{"formula": "YMnFeSi2", "sg": "F222, no. 22", "xc": "SOGGA", "total magnetic moment per atom [μ_B/atom]": 0.51}
{"formula": "HfZrIr2Co2Pb2", "sg": "P-4m2, no. 115", "xc": "PBEsol+SOC", "total magnetic moment per atom [μ_B/atom]": 0.25}
{"formula": "CoFe5", "sg": "Amm2, no. 38", "case": "uniaxially strained by +0.8% along [100]", "xc": "MEAM (force field)", "average volume per atom [A^3/atom]": 11.7}
{"formula": "YTi3N4", "sg": "P6_3/mmc, no. 194", "xc": "PET-OMAD-S (machine-learned potential)", "ΔHf [eV per atom]": -1.87}
{"formula": "TlC4O2F2", "sg": "P-1", "case": "+1.5% uniaxial strain along [010]", "xc": "mBEEF", "theoretical band gap [eV]": 3.11}
{"formula": "GeSc4Se7", "sg": "P-3m1", "case": "+2.25% uniaxial strain along [11-20]", "xc": "r2SCAN+rVV10", "average Poisson strain [%]": -0.535}
{"formula": "Pt4Co2PdNi", "sg": "Amm2, no. 38", "xc": "HSE06", "total magnetic moment per atom [μ_B/atom]": 0.95}
{"formula": "C7H4Cl2O", "sg": "P2_1, no. 4", "case": "(001) biaxial strain, ε∥ = +3%, ε⊥ = 0", "xc": "rVV10", "remark": "doubtful", "directionally averaged hole effective mass (harmonic mean) [m0]": 2.954}
{"formula": "SrCa2Te3", "sg": "P-3m1", "xc": "SCAN", "ΔHf [eV per atom]": -1.87}
{"formula": "RaMoF6", "sg": "R-3m, no. 166", "case": "(11-20) in-plane biaxial strain of -2%", "xc": "r²SCAN", "average volume per atom [A^3/atom]": 15.3}
{"formula": "NbMoCdC", "sg": "P-3m1, no. 164", "xc": "PET-OMAD-S (machine-learned potential)", "ΔHf [eV per atom]": -0.19}
{"formula": "Hf2NbSnS8", "sg": "P2/m", "case": "+2% uniaxial strain along [001], other dimensions held", "xc": "r2SCAN+D3(BJ)", "electronic density of states near the Fermi level (within about 0.4 eV) [states/eV per atom]": 0.267, "strain energy [meV/atom]": 3.600, "longitudinal stress in uniaxial tension (+) or compression (−) [GPa]": 2.604}
{"formula": "BaCoZnAl", "sg": "R3m", "xc": "GAM", "ΔHf [eV per atom]": 0.33}
{"formula": "Cu2CoO3", "sg": "Pmmn, no. 59", "xc": "r²SCAN", "total magnetic moment per atom [μ_B/atom]": 0.27}
{"formula": "fluorite-type PtSn2", "sg": "Fm-3m", "case": "-1.5% biaxial strain in the (111) plane", "xc": "optB88-vdW", "electronic density of states near the Fermi level (within about 0.2 eV) [states/eV per atom]": 0.378, "⟨vF⟩ [10⁵ m/s]": 8.585, "strain energy [meV/atom]": 4.207, "direction-averaged in-plane stress σip (positive for tension) [GPa]": -1.745}
{"formula": "Sr3Ta2TiO9", "sg": "P-3m1, no. 164", "case": "uniaxially strained by -1.6% along [11-20]", "xc": "mBEEF", "electronic density of states near the Fermi level (within about 0.4 eV) [states/eV per atom]": 0.230, "strain energy [meV/atom]": 2.657, "longitudinal stress in uniaxial tension (+) or compression (−) [GPa]": -3.908}
{"formula": "SrCaAg4Ge2S8", "sg": "P222, no. 16", "xc": "MN15", "theoretical minimum direct band gap [eV]": 3.040}
{"formula": "GeHgS2", "sg": "P3m1", "xc": "PBEsol", "lowest Γ-point phonon frequency excluding acoustic modes (imaginary reported as negative) [cm-1]": 16.42}
{"formula": "Au2CdSiS2Se2", "sg": "Fmm2, no. 42", "xc": "PBEsol", "average volume per atom [A^3/atom]": 23.0}
{"formula": "VPd3", "sg": "Pm-3m", "xc": "PBEsol+SOC", "electronic density of states near the Fermi level (within about 0.2 eV) [states/eV per atom]": 1.207, "maximum site-projected spin moment [μ_B]": 1.341, "largest single-atom μ_orb (magnitude) [μ_B]": 0.025}
{"formula": "Pb2Sn2STe3", "sg": "P4mm", "xc": "LAK", "median optical excitation energy [eV]": 2.434}
{"formula": "ScNiGa", "sg": "P-62m, no. 189", "case": "lattice fixed to that of ScPdGa", "xc": "r²SCAN", "electronic density of states near the Fermi level (within about 0.2 eV) [states/eV per atom]": 0.724}
{"formula": "Pb2FeBiO6", "sg": "Fm-3m, no. 225", "xc": "r²SCAN", "total magnetic moment per atom [μ_B/atom]": 0.49}
{"formula": "Y3Se4", "sg": "R-3m", "xc": "rVV10", "compression modulus [GPa]": 39}